First-principles data

| Formula | Case | Method | Remark | Result |
|---|---|---|---|---|
| Ge(100)-(2×1), with one H on each dimer atom | etch step (*Ge)2(*GeH)GeH + HF(g) → (*Ge)(*GeH)GeHF + *GeH (HF breaking the Ge-Ge back bond), 1.28 nm² cell | transition-state theory on r2SCAN+rVV10 | this method missed its lab check on barriers | base-10 logarithm of the reaction rate in s⁻¹ per unoccupied site, starting from the gaseous reactant at 1 Torr and 25 °C -20.4; base-10 logarithm of the reaction rate in s⁻¹ per unoccupied site, starting from the gaseous reactant at 1 Torr and 250 °C -10.3; base-10 logarithm of the reaction rate in s⁻¹ per unoccupied site, starting from the gaseous reactant at 1 Torr and 600 °C -4.8; decadic logarithm of the barrier-crossing rate constant in s⁻¹ from the adsorbed state at 25 °C -15.0; decadic logarithm of the barrier-crossing rate constant in s⁻¹ from the adsorbed state at 250 °C -3.4 |
| otherwise H-terminated 4H-SiC(11-20) | reaction H2(g) + Cl* → H* + HCl(g) (exchange with a surface group; the two bonds swap partners) at a surface Si atom, neighbouring C atom carrying H, lateral cell area 1.07 nm² | transition-state theory on rev-vdW-DF2//r2SCAN+rVV10 | not checked against measurements | log₁₀ of the rate of crossing the barrier from the gas, per free site, in s⁻¹, at p = 1 Torr and T = 1100 °C -4.0; log₁₀ of the rate of crossing the barrier from the gas, per free site, in s⁻¹, at p = 1 Torr and T = 1350 °C -2.7; log₁₀ of the rate of crossing the barrier from the gas, per free site, in s⁻¹, at p = 1 Torr and T = 1600 °C -1.7 |
| α-cristobalite SiO2(101) surface with 4.9 single silanols/nm² | etch step (*O)2SiF2 + CH2F2(g) → (*O)SiF3 + *OCH2F (CH2F2 breaking the Si-O back bond; once the site has reacted with 1 HF), computational cell spanning 1.63 nm² in the surface plane | transition-state theory on HSE06-D3(BJ)//r2SCAN+rVV10 with a ωB97M-V cluster correction | r2SCAN+rVV10 missed its lab check on barriers | base-10 logarithm of the reaction rate in s⁻¹ per unoccupied site, starting from the gaseous reactant at 1 Torr and 25 °C -35.0; base-10 logarithm of the reaction rate in s⁻¹ per unoccupied site, starting from the gaseous reactant at 1 Torr and 250 °C -19.4; base-10 logarithm of the reaction rate in s⁻¹ per unoccupied site, starting from the gaseous reactant at 1 Torr and 600 °C -10.9; decadic logarithm of the barrier-crossing rate constant in s⁻¹ from the adsorbed state at 25 °C -29.2; decadic logarithm of the barrier-crossing rate constant in s⁻¹ from the adsorbed state at 250 °C -11.8; decadic logarithm of the barrier-crossing rate constant in s⁻¹ from the adsorbed state at 600 °C -2.5 |
| amorphous Si2N2O with NH2, OH and NH surface densities of 1.7, 3.4 and 3.4 nm⁻², respectively | etch step (*NH)2(*O)Si(OH) + HF(g) → (*NH)2(*O)SiF + H2O(g) (HF replacing OH), attack on the 1.62 Å bond of the Si with pre-reaction bonds to O (1.62, 1.66 Å) and N (1.70, 1.73 Å), in a cell of 1.18 nm² | transition-state theory on r2SCAN+rVV10 | this method missed its lab check on barriers; its edge-sharing tetrahedra may be unusually reactive; one patch of a glass that a learned potential made; one site of one small amorphous model; the surface is metastable, as it has a lower form | base-10 logarithm of the reaction rate in s⁻¹ per unoccupied site, starting from the gaseous reactant at 1 Torr and 250 °C -3.6; base-10 logarithm of the reaction rate in s⁻¹ per unoccupied site, starting from the gaseous reactant at 1 Torr and 600 °C -1.2; decadic logarithm of the barrier-crossing rate constant in s⁻¹ from the adsorbed state at 25 °C -8.7; decadic logarithm of the barrier-crossing rate constant in s⁻¹ from the adsorbed state at 250 °C 0.3; decadic logarithm of the barrier-crossing rate constant in s⁻¹ from the adsorbed state at 600 °C 5.0 |
| Cl-covered Si(001)-2×1 with rebonded SB steps | reaction SiH3(g) + Cl* → SiH3Cl(g) (abstraction by a radical) at a surface Si atom that is rebonded to a step, 4.73 nm² cell | transition-state theory on RPBE//r2SCAN+rVV10 | r2SCAN+rVV10 missed its lab check on barriers; a barrierless path may exist | log₁₀ of the rate of crossing the barrier from the gas, per free site, in s⁻¹, at p = 1 Torr and T = 800 °C 2.2; log₁₀ of the rate of crossing the barrier from the gas, per free site, in s⁻¹, at p = 1 Torr and T = 1000 °C 2.3 |
| otherwise H-covered Si(001)-2×1, with one Sb atom in the nearest like top site that isn't bonded to the site | reaction SiH2Cl2(g) → SiH2Cl* + Cl* (dissociative adsorption) at the two atoms of one dimer (bare Si and bare Si), no H on Sb, 2.36 nm² cell | transition-state theory on r2SCAN+rVV10 | this method missed its lab check on barriers | log₁₀ of the rate of crossing the barrier from the gas, per free site, in s⁻¹, at p = 1 Torr and T = 400 °C 3.3; log₁₀ of the rate of crossing the barrier from the gas, per free site, in s⁻¹, at p = 1 Torr and T = 600 °C 2.9; log₁₀ of the rate of crossing the barrier from the gas, per free site, in s⁻¹, at p = 1 Torr and T = 800 °C 2.6; log₁₀ of the rate of crossing the barrier from the gas, per free site, in s⁻¹, at p = 1 Torr and T = 1000 °C 2.5; log k (base 10, s⁻¹) referenced to the adsorbed state, T = 400 °C 11.5; log k (base 10, s⁻¹) referenced to the adsorbed state, T = 600 °C 11.6 |
| wurtzite-phase ZnO (10-10) surface without adsorbates | etch step CH3F(g) → CH3 (on 1 O) + F (on 2 Zn) (CH3F breaking its C-F bond), computational cell spanning 1.34 nm² in the surface plane | transition-state theory on HSE06-D3(BJ)//r2SCAN+rVV10 | not checked against measurements | base-10 logarithm of the reaction rate in s⁻¹ per unoccupied site, starting from the gaseous reactant at 1 Torr and 25 °C -23.2; base-10 logarithm of the reaction rate in s⁻¹ per unoccupied site, starting from the gaseous reactant at 1 Torr and 250 °C -12.1; base-10 logarithm of the reaction rate in s⁻¹ per unoccupied site, starting from the gaseous reactant at 1 Torr and 600 °C -5.9; decadic logarithm of the barrier-crossing rate constant in s⁻¹ from the adsorbed state at 25 °C -21.5; decadic logarithm of the barrier-crossing rate constant in s⁻¹ from the adsorbed state at 250 °C -7.1; decadic logarithm of the barrier-crossing rate constant in s⁻¹ from the adsorbed state at 600 °C 0.6 |
| Si(001) 2×1 surface, H-terminated away from the reaction site, with one Ga atom in the nearest top-layer site of the same kind not bonded to the reaction site | reaction SiH2Cl2(g) → SiH2Cl* + Cl* (dissociative adsorption) at the two atoms of one dimer (bare Si and bare Si), Ga left uncapped by H, simulation cell 2.36 nm² in area | transition-state theory on rev-vdW-DF2//r2SCAN+rVV10 | r2SCAN+rVV10 missed its lab check on barriers | log₁₀ of the rate of crossing the barrier from the gas, per free site, in s⁻¹, at p = 1 Torr and T = 400 °C 3.2; log₁₀ of the rate of crossing the barrier from the gas, per free site, in s⁻¹, at p = 1 Torr and T = 600 °C 2.8; log₁₀ of the rate of crossing the barrier from the gas, per free site, in s⁻¹, at p = 1 Torr and T = 800 °C 2.6; log₁₀ of the rate of crossing the barrier from the gas, per free site, in s⁻¹, at p = 1 Torr and T = 1000 °C 2.5; log k (base 10, s⁻¹) referenced to the adsorbed state, T = 400 °C 11.0; log k (base 10, s⁻¹) referenced to the adsorbed state, T = 600 °C 11.2 |
| Si0.5Ge0.5(100)-2×1 capped with one H per dimer atom | etch step Cl2(g) → Cl (on a further Ge) + Cl (on a further Si), with the surface's Si-Ge parted (the first reaction of Cl2 near the Si-Ge dimer bond of (*Ge)2(*GeH)SiH), initial bond lengths at one Ge site: Ge–H 1.54 Å, Ge–Si 2.40, 2.41, 2.44 Å, cell area 1.22 nm² | transition-state theory on HSE06-D3(BJ)//r2SCAN+rVV10 | r2SCAN+rVV10 missed its lab check on barriers; another bond may react more easily; one random arrangement of the alloy | log10 of the rate per vacant site in s⁻¹ for barrier crossing from the gas phase, 1 Torr and 25 °C -2.3; log10 of the rate per vacant site in s⁻¹ for barrier crossing from the gas phase, 1 Torr and 250 °C -0.3; log10 of the rate per vacant site in s⁻¹ for barrier crossing from the gas phase, 1 Torr and 600 °C 1.0; common logarithm of the elementary-step rate constant in s⁻¹ at 25 °C, referenced to the adsorbed state 4.0; common logarithm of the elementary-step rate constant in s⁻¹ at 250 °C, referenced to the adsorbed state 7.4; common logarithm of the elementary-step rate constant in s⁻¹ at 600 °C, referenced to the adsorbed state 9.3 |
| clean Ge(001)-2×1 | reaction SiH4(g) → SiH3* + H* (dissociative adsorption; SiH3 goes to the P atom and H to the Ge atom) at the two atoms of one dimer (bare Ge and bare P), 2.56 nm² cell | transition-state theory on HSE06-D3(BJ)//r2SCAN+rVV10 | r2SCAN+rVV10 missed its lab check on barriers; its electronic state is in doubt | log₁₀ of the rate of crossing the barrier from the gas, per free site, in s⁻¹, at p = 1 Torr and T = 300 °C 2.2; log₁₀ of the rate of crossing the barrier from the gas, per free site, in s⁻¹, at p = 1 Torr and T = 400 °C 2.3; log₁₀ of the rate of crossing the barrier from the gas, per free site, in s⁻¹, at p = 1 Torr and T = 500 °C 2.4; log k (base 10, s⁻¹) referenced to the adsorbed state, T = 300 °C 7.3; log k (base 10, s⁻¹) referenced to the adsorbed state, T = 400 °C 8.0; log k (base 10, s⁻¹) referenced to the adsorbed state, T = 500 °C 8.5 |
| monolayer MoS2, with one top S in 16 missing | etch step HF(g) → F (on 1 Mo) + H (on 2 Mo) (HF splitting its H-F bond, starting over Mo and S), computational cell spanning 1.40 nm² in the surface plane | transition-state theory on RPBE//r2SCAN+rVV10 | not checked against measurements | base-10 logarithm of the reaction rate in s⁻¹ per unoccupied site, starting from the gaseous reactant at 1 Torr and 25 °C -10.7; base-10 logarithm of the reaction rate in s⁻¹ per unoccupied site, starting from the gaseous reactant at 1 Torr and 250 °C -5.0; base-10 logarithm of the reaction rate in s⁻¹ per unoccupied site, starting from the gaseous reactant at 1 Torr and 600 °C -1.8 |
| clean (110) face of In0.5Ga0.5P | reaction AsH3(g) → AsH2* + H* (dissociative adsorption; AsH2 goes to the Ga atom and H to the P atom) at two bonded surface atoms (bare Ga and bare P), cell cross-section 1.36 nm² parallel to the surface | transition-state theory on RPBE//r2SCAN+rVV10 | r2SCAN+rVV10 missed its lab check on barriers; one random arrangement of the alloy | log₁₀ of the rate of crossing the barrier from the gas, per free site, in s⁻¹, at p = 1 Torr and T = 400 °C -4.5; log₁₀ of the rate of crossing the barrier from the gas, per free site, in s⁻¹, at p = 1 Torr and T = 550 °C -3.1; log₁₀ of the rate of crossing the barrier from the gas, per free site, in s⁻¹, at p = 1 Torr and T = 700 °C -2.1 |
| bare anatase TiO2(101) | etch step *TiF3 + HF(g) → *TiF3-F + H (on 1 O) (HF splitting its H-F bond; once the site has reacted with 3 HF), 1.16 nm² cell | transition-state theory on ωB97M-V//r2SCAN+rVV10 | not checked against measurements; a lower path may exist | log10 of the rate per vacant site in s⁻¹ for barrier crossing from the gas phase, 1 Torr and 250 °C 2.8; log10 of the rate per vacant site in s⁻¹ for barrier crossing from the gas phase, 1 Torr and 600 °C 2.9; common logarithm of the elementary-step rate constant in s⁻¹ at 25 °C, referenced to the adsorbed state -1.3; common logarithm of the elementary-step rate constant in s⁻¹ at 250 °C, referenced to the adsorbed state 5.1; common logarithm of the elementary-step rate constant in s⁻¹ at 600 °C, referenced to the adsorbed state 8.5 |
| amorphous Al2O3 with 7.2 F per nm² | ligand transfer F* + SiHCl(CH3)2 → Cl* + SiHF(CH3)2, which hands Cl to a top Al atom (originally bonded to 2 O and 2 F), 1.11 nm² cell | transition-state theory on ωB97M-V//r2SCAN+rVV10 | r2SCAN+rVV10 missed its lab check on barriers; one patch of a glass that a learned potential made; the barrier may be largely the molecule's release from another site; the surface is metastable, as it has a lower form | log10 of the rate per vacant site in s⁻¹ for barrier crossing from the gas phase, 1 Torr and 150 °C -1.7; log10 of the rate per vacant site in s⁻¹ for barrier crossing from the gas phase, 1 Torr and 250 °C -1.3; log10 of the rate per vacant site in s⁻¹ for barrier crossing from the gas phase, 1 Torr and 350 °C -1.1; common logarithm of the elementary-step rate constant in s⁻¹ at 150 °C, referenced to the adsorbed state 0.9; common logarithm of the elementary-step rate constant in s⁻¹ at 250 °C, referenced to the adsorbed state 3.0; common logarithm of the elementary-step rate constant in s⁻¹ at 350 °C, referenced to the adsorbed state 4.5 |
| diamond (111) face with all other surface sites capped by H atoms | reaction C2H2(g) → C2H2* (addition to dangling bonds; one C atom bonds to each site) at two neighbouring top atoms (bare C and bare C), cell cross-section 0.88 nm² parallel to the surface | transition-state theory on r2SCAN+rVV10 | this method missed its lab check on barriers; a spin crossing wasn't calculated; a structure isn't fully relaxed; its electronic state is in doubt | log₁₀ of the rate of crossing the barrier from the gas, per free site, in s⁻¹, at p = 1 Torr and T = 700 °C 4.0; log₁₀ of the rate of crossing the barrier from the gas, per free site, in s⁻¹, at p = 1 Torr and T = 900 °C 4.0; log₁₀ of the rate of crossing the barrier from the gas, per free site, in s⁻¹, at p = 1 Torr and T = 1100 °C 4.0 |
| chlorinated m-HfO2(-111) with 2.3 terminal and 6.9 bridging Cl per nm² | etch step *HfCl3 + HCl(g) → *HfCl3-Cl + H (on 1 O) (HCl splitting its H-Cl bond), simulation cell with a 1.31 nm² cross-section parallel to the surface | transition-state theory on rev-vdW-DF2//r2SCAN+rVV10 | not checked against measurements; includes the strain of a crowded layer | log10 of the rate per vacant site in s⁻¹ for barrier crossing from the gas phase, 1 Torr and 25 °C -17.4; log10 of the rate per vacant site in s⁻¹ for barrier crossing from the gas phase, 1 Torr and 250 °C -9.0; log10 of the rate per vacant site in s⁻¹ for barrier crossing from the gas phase, 1 Torr and 600 °C -4.4; common logarithm of the elementary-step rate constant in s⁻¹ at 25 °C, referenced to the adsorbed state -11.9; common logarithm of the elementary-step rate constant in s⁻¹ at 250 °C, referenced to the adsorbed state -2.0 |
| pristine MgO(100) | etch step CH3F(g) → CH3 (on 1 O) + F (on 1 Mg) (CH3F breaking its C-F bond), computational cell spanning 1.41 nm² in the surface plane | transition-state theory on r2SCAN+rVV10 | not checked against measurements | base-10 logarithm of the reaction rate in s⁻¹ per unoccupied site, starting from the gaseous reactant at 1 Torr and 25 °C -28.2; base-10 logarithm of the reaction rate in s⁻¹ per unoccupied site, starting from the gaseous reactant at 1 Torr and 250 °C -15.0; base-10 logarithm of the reaction rate in s⁻¹ per unoccupied site, starting from the gaseous reactant at 1 Torr and 600 °C -7.7; decadic logarithm of the barrier-crossing rate constant in s⁻¹ from the adsorbed state at 25 °C -24.8; decadic logarithm of the barrier-crossing rate constant in s⁻¹ from the adsorbed state at 250 °C -9.0; decadic logarithm of the barrier-crossing rate constant in s⁻¹ from the adsorbed state at 600 °C -0.6 |
| bare β-Si3N4(0001) | etch step CH3Cl(g) → CH3 (on 1 N) + Cl (on 1 Si) (CH3Cl breaking its C-Cl bond), 1.50 nm² cell | transition-state theory on RPBE//r2SCAN+rVV10 | not checked against measurements; the surface is metastable, as it has a lower form | log10 of the rate per vacant site in s⁻¹ for barrier crossing from the gas phase, 1 Torr and 250 °C -7.2; log10 of the rate per vacant site in s⁻¹ for barrier crossing from the gas phase, 1 Torr and 600 °C -3.7; common logarithm of the elementary-step rate constant in s⁻¹ at 25 °C, referenced to the adsorbed state -7.0; common logarithm of the elementary-step rate constant in s⁻¹ at 250 °C, referenced to the adsorbed state 1.2; common logarithm of the elementary-step rate constant in s⁻¹ at 600 °C, referenced to the adsorbed state 5.6 |
| amorphous Ta2O5 with 4.7 OH groups per square nanometer | reaction O-HfCl3* + H2O → O-HfCl2(OH)* + HCl (co-reactant's ligand exchange; following O-H* + HfCl4 → O-HfCl3* + HCl; the grafted Hf is bonded to two O and one OH of the surface), cell cross-section 1.27 nm² parallel to the surface | transition-state theory on RPBE//r2SCAN+rVV10 | r2SCAN+rVV10 missed its lab check on barriers; a lower path may exist; one patch of a glass that a learned potential made; other bonds change too; the barrier may be largely the molecule's release from another site; the products lie above the transition state | log₁₀ of the rate of crossing the barrier from the gas, per free site, in s⁻¹, at p = 1 Torr and T = 100 °C -1.6; log₁₀ of the rate of crossing the barrier from the gas, per free site, in s⁻¹, at p = 1 Torr and T = 200 °C -0.8; log₁₀ of the rate of crossing the barrier from the gas, per free site, in s⁻¹, at p = 1 Torr and T = 300 °C -0.3; log₁₀ of the rate of crossing the barrier from the gas, per free site, in s⁻¹, at p = 1 Torr and T = 400 °C 0.2; log k (base 10, s⁻¹) referenced to the adsorbed state, T = 100 °C 4.9; log k (base 10, s⁻¹) referenced to the adsorbed state, T = 200 °C 6.6 |
| otherwise H-covered AlN(0001) | reaction Ga(CH3)3(g) + NH2* → NH(Ga(CH3)2)* + CH4(g) (exchange with a surface group; the two bonds swap partners) at a surface Al atom, H on three top atoms in four, a neighbouring Al bears H, 1.00 nm² cell | transition-state theory on ωB97M-V//r2SCAN+rVV10 | not checked against measurements; a lower path may exist; the surface rearranged as it relaxed | log₁₀ of the rate of crossing the barrier from the gas, per free site, in s⁻¹, at p = 1 Torr and T = 1100 °C -3.5; log₁₀ of the rate of crossing the barrier from the gas, per free site, in s⁻¹, at p = 1 Torr and T = 1350 °C -2.8; log₁₀ of the rate of crossing the barrier from the gas, per free site, in s⁻¹, at p = 1 Torr and T = 1600 °C -2.3; log k (base 10, s⁻¹) referenced to the adsorbed state, T = 1100 °C 6.6; log k (base 10, s⁻¹) referenced to the adsorbed state, T = 1350 °C 7.5; log k (base 10, s⁻¹) referenced to the adsorbed state, T = 1600 °C 8.1 |
| hydroxylated monoclinic ZrO2(-111), with 2.3 terminal OH, 2.3 bridging OH and 2.3 H2O per nm² | reaction O-H* + GaMe3 → O-GaMe2* + CH4 (first ligand exchange), 1.33 nm² cell | transition-state theory on RPBE//r2SCAN+rVV10 | r2SCAN+rVV10 missed its lab check on barriers | log₁₀ of the rate of crossing the barrier from the gas, per free site, in s⁻¹, at p = 1 Torr and T = 100 °C -10.5; log₁₀ of the rate of crossing the barrier from the gas, per free site, in s⁻¹, at p = 1 Torr and T = 200 °C -8.4; log₁₀ of the rate of crossing the barrier from the gas, per free site, in s⁻¹, at p = 1 Torr and T = 300 °C -7.0; log₁₀ of the rate of crossing the barrier from the gas, per free site, in s⁻¹, at p = 1 Torr and T = 400 °C -6.0 |
| H/Ge(001)-(2×1), H-covered everywhere but the reaction site | reaction Si2H6(g) → Si2H5* + H* (dissociative adsorption; Si2H5 goes to the Ge atom and H to the Sn atom) at the two atoms of one dimer (bare Ge and bare Sn), cell cross-section 2.56 nm² parallel to the surface | transition-state theory on rev-vdW-DF2//r2SCAN+rVV10 | r2SCAN+rVV10 missed its lab check on barriers; a lower path may exist | log₁₀ of the rate of crossing the barrier from the gas, per free site, in s⁻¹, at p = 1 Torr and T = 300 °C -1.8; log₁₀ of the rate of crossing the barrier from the gas, per free site, in s⁻¹, at p = 1 Torr and T = 400 °C -1.2; log₁₀ of the rate of crossing the barrier from the gas, per free site, in s⁻¹, at p = 1 Torr and T = 500 °C -0.8; log k (base 10, s⁻¹) referenced to the adsorbed state, T = 300 °C 5.8; log k (base 10, s⁻¹) referenced to the adsorbed state, T = 400 °C 6.8; log k (base 10, s⁻¹) referenced to the adsorbed state, T = 500 °C 7.5 |
| α-AlF3(01-12) plus one AlF3 unit | ligand transfer F* + SiHCl(CH3)2 → H* + SiFCl(CH3)2, which hands H to the added Al atom (originally bonded to 5 F), simulation cell with a 1.92 nm² cross-section parallel to the surface | transition-state theory on RPBE//r2SCAN+rVV10 | r2SCAN+rVV10 missed its lab check on barriers; a lower path may exist; the barrier may be largely the molecule's release from another site | log10 of the rate per vacant site in s⁻¹ for barrier crossing from the gas phase, 1 Torr and 150 °C -17.2; log10 of the rate per vacant site in s⁻¹ for barrier crossing from the gas phase, 1 Torr and 250 °C -13.9; log10 of the rate per vacant site in s⁻¹ for barrier crossing from the gas phase, 1 Torr and 350 °C -11.6 |
| bare CoSi2(111), ending in a Si-Co-Si trilayer | etch step CCl4(g) → CCl3 (near the surface, with no covalent bond to it) + Cl (on 1 Co and 1 Si) (CCl4 breaking its C-Cl bond), 1.10 nm² cell | transition-state theory on RPBE//r2SCAN+rVV10 | not checked against measurements; the path was followed in a higher electronic state | log10 of the rate per vacant site in s⁻¹ for barrier crossing from the gas phase, 1 Torr and 25 °C -8.7; log10 of the rate per vacant site in s⁻¹ for barrier crossing from the gas phase, 1 Torr and 250 °C -4.1; log10 of the rate per vacant site in s⁻¹ for barrier crossing from the gas phase, 1 Torr and 600 °C -1.5 |